Calculated properties

PdAuAl$_2$ (P4/mmm) by DFT-r2SCAN → Fermi-level density of states 0.21 per eV per atom
potassium tetrachlorocobaltate (K$_2$CoCl$_4$) (P2$_1$/c) by r2SCAN+U+rVV10 → n-type DOS effective mass 21 m_e, N$_c$ at 300 K 2.4e+21 per cm³, spacing of the two lowest conduction bands in the spin channel of the CBM 0.01 eV, hole DOS mass m$_{dh}$ 15 m_e, effective valence band density of states (300 K) 1.4e+21 per cm³, spacing between the uppermost valence band and the next one of like spin 0.02 eV